Calculated properties

Cs₂GeI₄ in I4/mmm, neutral I vacancy (next to 2 Ge), 35-atom host supercell by r2SCANh => largest local magnetic moment (spin contribution) 0.214 Bohr magnetons
Sr₃GeN₃ in R3̄ by GLLB-SC => conduction-band effective mass 0.84 m₀
Cd2Mg3ZnS6 in Pm by DFT-PBEsol => mean bond length at the Zn site for 4-fold coordination 2.366 angstrom, mean bond length at the Mg site for 4-fold coordination 2.448 angstrom
InAlTe₃ in R3m, Co dopant on an Al site, substitution level 1/7 by DFT (LDA) (remark: doubtful: the result may have an error that comes from the set-up or the analysis) => DOS within ~0.4 eV of E_F 0.162 states/eV per atom
LiF₂H(101̄0) in R3̄m, film 4.3 angstroms in thickness by vdW-DF2 => electron affinity (EA) 2.35 eV
NiV2S4 in P-1, Cd substituting for V, 1 in 10 by DFT-HSE06 => DOS within ~0.4 eV of E_F 0.216 states/eV per atom
Hg₂ZnSeTe₂ in P3m1, neutral Se-on-Hg antisite (next to 4 Te), 24-atom host supercell by TASK => net spin magnetisation per cell 2 Bohr magnetons, largest local magnetic moment (spin contribution) 0.580 Bohr magnetons
LuZnSn₂(1 0 0) in P4/nmm, film 6.4 angstroms in thickness by vdW-DF2 (remark: doubtful: it includes the strain energy of another functional's geometry) => surface energy per unit area 0.53 J m⁻²
YSeF in P63/mmc, As substituting for Se, 1 in 8 by DFT-r2SCAN (remark: doubtful: the moment doesn't fit the electron count, so bands are partly filled on this k-mesh) => net spin magnetisation per cell 0.778 Bohr magnetons, largest local magnetic moment (spin contribution) 0.413 Bohr magnetons
Fe₅Ni₇ in C2/m by DFT-PBEsol => lowest q = 0 optical phonon frequency ν_opt (minus sign if imaginary) 152.1 cm-1
Zr₂NiZn₃, film, in (101̄0) orientation,, around 9 Å in thickness, indices relative to the ordered structure's axes, outermost Zn exchanged for Li by DFT-HSE06 (remark: doubtful) => E_vac − E_F 3.35 eV
Sr₂Au₂Al(1 0 0) in Fdd2, film 8.1 angstroms in thickness by SevenNet-0 (machine-learned potential) => surface energy per unit area 0.47 J m⁻²
Ta3B2, (101) film, about 9 Å thick, with Hf for the outermost Ta by DFT-HSE06 => calculated VBM–CBM gap 0.00 eV
Sc₃Cu₄Sn₂ in P31m, Fe dopant on a Cu site (9-fold site), substitution level 1/12 by vdW-DF-cx (remark: doubtful: it includes the strain energy of another functional's geometry) => substitutional energy 1.11 eV
InTeS₂(112̄0) in R3̄m, film 5.7 angstroms in thickness by HSEsol => E_vac − E_F 4.53 eV
Ba2SrCaSe4 in P2/m, neutral Ba interstitial, 32-atom cell, from the pure elements by r2SCAN+D3(BJ) (remark: doubtful: it includes the strain energy of another functional's geometry) => formation energy 2.47 eV
NbVMo₂ in Fm3̄m, neutral Mo-on-Nb antisite, 32-atom supercell, referenced to the pure elements by MACE-MPA-0 (machine-learned potential) => formation energy -0.02 eV
HfPt₃S₃Se₅ in Cm, neutral S vacancy (site 3 of 3), 24-atom supercell, referenced to the pure elements by MS0 (remark: doubtful: it includes the strain energy of another functional's geometry) => formation energy 1.84 eV
Ba2AgZn4Ge3 in P-4m2, Mg substituting for Ag, 1 in 4 by DFT-r2SCAN => substitutional energy 0.06 eV
RbBS3 in P21/c, (001) surface, 11.2 Å film by HISS => VBM depth below vacuum 5.85 eV
YScAl2N4 in R3m, (11-20) surface, 7.8 Å film by DFT-HSE06 => mean nearest-neighbour distance 2.021 angstrom, distance between the top and bottom atomic planes of the slab 6.848 angstrom, shortest interatomic distance 1.923 angstrom
Ta₅RhPt₄(1 0 1) in P4/mmm, film 11.1 angstroms in thickness by DFT-HSE06 => DOS within ~0.2 eV of E_F 0.648 states/eV per atom
Ru₂B₃ in P6₃/mmc, S dopant on a B site (6-fold site), substitution level 1/24 by DFT-r2SCAN => substitutional energy 2.45 eV
RbLiBr₂(0 0 1) in Immm, film 7.7 angstroms in thickness by DFT-PBEsol => VBM depth below vacuum 6.20 eV